DFT results

| Crystal | Space group | System | Theory | Remark | Result |
|---|---|---|---|---|---|
| YbCrO3 | Pnma | N substituting for O (5-fold site), 1 in 24 | PBEsol+SOC | 4f moments left out | net spin magnetic moment per cell 22.99 μ_B; largest local magnetic moment (spin contribution) 2.725 μ_B; maximum absolute local orbital moment 0.032 μ_B |
| Ti5Mn4Cu | P4/mmm | (110) surface, 8.4 Å film | GGA-PBEsol | - | net magnetization 0.25 Bohr magnetons per atom |